PET-OMat-S (machine-learned potential) gives OsSi2V5 in P-4m2, tetragonal a softest optical mode frequency at q = 0 (negative if unstable) of 153.5 cm-1.
HSE06 gives CoNNbO in P4/nmm, tetragonal a softest optical mode frequency at q = 0 (negative if unstable) of -311.8 cm-1.
PET-OMat-S (machine-learned potential) predicts that CGa2S in P-4m2, tetragonal has a softest optical mode frequency at q = 0 (negative if unstable) of 146.7 cm-1.
MACE-MPA-0 (machine-learned potential) predicts that Co3Cu5 in P4/mmm, tetragonal has a softest optical mode frequency at q = 0 (negative if unstable) of 68.70 cm-1.